First-principles data

Zr4CO (#10), (10-1) slab, Zr-terminated, with O beneath by r2SCAN -> work function 2.90 eV
AlMn4Zr (#216), (100) slab, terminated by half a layer of Mn, with Zr beneath by r2SCAN -> work function 3.79 eV
PtSrGe (#198), (111) slab, terminated by 3 Sr, with 3 Pt beneath by r2SCAN -> work function 2.36 eV
Pt5Ba (#191), (10-11) slab, terminated by half a layer of Pt, with BaPt2 beneath by r2SCAN -> work function 3.73 eV
Al16Rh7Sc6 (#225), (110) slab, terminated by half a layer of Al, with 2 Sc beneath by r2SCAN -> work function 4.03 eV
C15 Laves phase Pt2Ba, (100) slab, terminated by half a layer of Ba, with 2 Pt beneath by r2SCAN -> work function 2.66 eV
Ga5CoU (#123), (001) slab, UGa-terminated, with 2 Ga beneath by r2SCAN -> work function 3.21 eV
Zr5S8 (#166), (0001) slab, terminated by 3 S, with S beneath by r2SCAN -> work function 5.35 eV